| formula | symmetry | functional | result |
|---|---|---|---|
| Y3InN | Pm-3m, #221 | r2SCAN | r2SCAN square-wire resistivity ρ (w = 8 nm, T = 300 K) 54.3 uOhm cm |
| BaCu2P2 | I4/mmm | r2SCAN+rVV10 | net magnetic moment μ 0.00 μ_B/atom |